Calculated properties

ωB97X-D3(BJ) gives gaseous SiClBr2I (name: dibromochloroiodosilane) a Cl-Si-I angle of 110 degrees.